DFT results

According to DFT-r2SCAN, Ga₄Zn₄BaCs₂Sb₈O₃₂ in No. 81 (face: (1 2 2)) (remark: with most of the surface rearranged) has a share of the equilibrium shape on {122} of 16 %.